First-principles data

Formula & Symmetry & Case & Functional & Remark & Result \\
\hline
lanthanum iridium boride (LaIr3B2) & P6/mmm & r²SCAN geometry & r²SCAN + spin-orbit coupling & - & average carrier speed at the Fermi level 4.95 ×10⁵ m/s \\
interstitially incorporated Al in H-containing amorphous SiBCN (8% H) & - & EF = (E_VBM + E_CBM)/2 & DD-PBE0 on r²SCAN geometries & not checked against measurements; the glass is a bond-switching model; the guest binds to a flaw of the glass in some cells & energetically favoured charge state 1 e \\
moly disilicide & I4/mmm & B replacing Si (B_{Si}) & RPBE & not checked against measurements & defect formation energy relative to the lowest-energy B site at the Mo-rich limit where a native defect becomes spontaneous 0.00 eV; defect formation energy relative to the lowest-energy B site at the Si-rich limit where a native defect becomes spontaneous 0.66 eV; ΔEf relative to the most stable B site (midpoint chemical potentials) 0.00 eV \\
the gas-phase reaction Si(tBu)(OMe)3 → SiH(OMe)3 + Me2C=CH2 & - & - & CCSD(T)//PBE0-D3(BJ) & not checked against measurements & HTS − H_reactants at 298 K, single step 345.4 kJ mol⁻¹ \\
SiCl2F* → SiClF* + Cl* on the Si-terminated CoSi2(111) surface & - & - & rev-vdW-DF2 & - & silicon-chlorine distance in the activated complex (bond being broken) 2.90 Å; modulus of the imaginary harmonic frequency of the transition structure on a rigid slab 62 1/cm; net Bader charge of the adsorbate at the transition state -0.51 e; ZPE difference between transition state and initial state -0.02 eV \\
S-doped β-Ga2O3 (C2/m, 5.56% of O sites substituted, 3.2×10²¹ cm⁻³) & - & periodic array of neutral dopants, site beside 3 Ga (1 of them tetrahedral), at the undoped r2SCAN lattice, no spin-orbit coupling & HSE06 on r²SCAN geometries & not checked against measurements; the valence band edge is ill-defined & calculated mean energy of the S p level in the gap (above the valence band edge) 0.60 eV; calculated bottom of the S p level in the gap (above the valence band edge) 0.02 eV; calculated top of the S p level in the gap (above the valence band edge) 0.99 eV; occupation of the in-gap S p state 100 %; share on S of the S p level in the gap 37 % \\
Gd-doped wurtzite Al0.83Sc0.17N with Gd on 12.5% of cation sites & - & cell and ions relaxed to zero stress, single Al34Sc8Gd6N48 SQS cell & r²SCAN+rVV10 & - & mean Born effective charge of Al, ⊥ c 2.63 e; mean Z*33 of Al (3 ∥ c) 2.75 e; mean Born effective charge of Gd, ⊥ c 3.09 e; mean Z*33 of Gd (3 ∥ c) 3.39 e; mean Born effective charge of Sc, ⊥ c 3.07 e; mean Z*33 of Sc (3 ∥ c) 3.31 e \\
FeSi-type ruthenium monosilicide & - & Se replacing Si (Se_{Si}), dopant-favourable growth limit, (Δμ_Se, Δμ_Si) = (-0.78, -1.32) eV with respect to the elements & r²SCAN with HSE06 band edges & an unsure finite-size correction; not checked against measurements & defect formation energy of the +2 charge state for EF at the valence band edge 1.31 eV; defect formation energy with EF halfway between the VBM and CBM 2.05 eV \\
borophosphosilicate glass (BPSG) with 3 B and 2 P atoms per 14 Si atoms (Si28B6P4O75 cell) & - & reaction Si-O + H2 → Si-H + H-O of one molecule with one Si-O bond, on average for 3 bonds taken as representative & PBE0-D3(BJ) on r²SCAN+rVV10 geometries & barely checked against measurements; the glass is a bond-switching model; probably about 0.2 eV too low, to judge by coupled cluster on molecules; at some sites a higher saddle may lie on the way & reaction barrier measured from the free molecule and the empty glass 2.59 eV; Ea (from the molecule's lowest state next to the bond) 2.54 eV \\
gaseous FeI2(CO)⁺ & - & rearranged, cation of: carbonyldiiodoiron & ωB97M-V//ωB97X-D3(BJ) & spin-contaminated & 2S+1 (ground state) 4 \\
hydrogenated amorphous silicon carbide (SiC:H) with 42% H (modelled as Si40C44H60) & - & one H2O molecule, at one cell's bottleneck, in a ring of 9 Si and 9 C atoms, centred 1.56 Å from the nearest atom of the undisturbed glass, closest contact H to H 1.46 Å & transition-state theory on r²SCAN+rVV10 & not checked against measurements; the glass is a bond-switching model; a lower path may be missing; uncertain by an order of magnitude or more; a real film may be far more permeable & decimal logarithm of the permeability P (mol m⁻¹ s⁻¹ Pa⁻¹) of that simulation cell in the dilute-gas limit at 200 °C -27.7; decimal logarithm of the permeability P (mol m⁻¹ s⁻¹ Pa⁻¹) of that simulation cell in the dilute-gas limit at 400 °C -24.1 \\
ordered Ge0.25Si0.75 & P-4m2 & As replacing Si (As_{Si}), chemically ordered alloy, 2g lattice site, coordination shell of 2 Si and 2 Ge with mean radius 2.38 Å & HSE06 & a less sure level; may be too deep; this method missed its lab check & ε(+/0) − Ev 0.84 eV; Ec − ε(+/0) 0.09 eV \\